Computed values

[rev-vdW-DF2] bare Cu(100) substrate, ordered monolayer of the phosphonic acid C4H11O3P (R-PO(OH)2 → RPO3H* + ½ H2, R = butyl), 3.94 × 10¹⁴ molecules/cm², 1 per cell (remark: this kind of calculation missed its lab check): adlayer thickness from the outermost atom of the uncoated surface to that of the adsorbates, disregarding hydrogen = 6.7 Å
[rev-vdW-DF2] bare Ru(0001) substrate, ordered monolayer of the thiol C2H6S (R-SH → RS* + ½ H2, R = ethyl), 5.29 × 10¹⁴ molecules/cm², 1 per cell (remark: this kind of calculation missed its lab check): adlayer thickness from the outermost atom of the uncoated surface to that of the adsorbates, disregarding hydrogen = 4.5 Å